## Co (P63/mmc), cleavage through a sheet of interstitial N in the (0001) plane, 4.78 N per nm² or 1 per 4 primitive cells of the plane, neutral cell, cut between atomic planes 1.98 Å apart
GGA-PBEsol results
largest local moment μ_max for a cleavage gap opened by 0.25 Å without relaxation: 1.80 μ_B
largest local moment μ_max for a cleavage gap opened by 0.45 Å without relaxation: 1.81 μ_B
largest local moment μ_max for a cleavage gap opened by 0.49 Å without relaxation: 1.81 μ_B
largest local moment μ_max for a cleavage gap opened by 0.65 Å without relaxation: 1.82 μ_B
largest local moment μ_max for a cleavage gap opened by 0.9 Å without relaxation: 1.83 μ_B
largest local moment μ_max for a cleavage gap opened by 1.4 Å without relaxation: 1.85 μ_B